Calculated properties

CaRh3 [C2/m] / r²SCAN / volume: 17.2 Å³/atom